Computed values

compound  space group  system  method  remark  result
Li4ZrCO6  C2  under 16 GPa pressure  AM05  -  atomic volume 9.0 Å³/atom
CsSbI4  Cmmm  -  DFT (r2SCAN)  -  effective mass of electrons 0.59 m0
AgInFe4O8  F-43m  -  rSCAN  not the ground state; doubtful  magnetization M 1.43 Bohr magnetons per atom
TiTa7Al2C6  P3m1  -  DFT-PBEsol  -  density of electronic states g(E) within roughly 0.4 eV on either side of the Fermi level 0.248 states/eV per atom